First-principles data

## β-NaFeO2-type MgSiN2, +1% biaxial strain in the (010) plane
PBEsol results
volume: 10.8 Å³/atom

## K4NiCr2O6 (C2/m, No. 12)
PBE+U results
volume: 18.1 Å³/atom

## In8P7Sb (Cm)
PBE results
volume: 27.6 Å³/atom

## ordered Sn0.5Si0.5O2 (Cmmm, No. 65), +1.5% biaxial strain in the (001) plane
PBEsol+D3(BJ) results
volume: 10.2 Å³/atom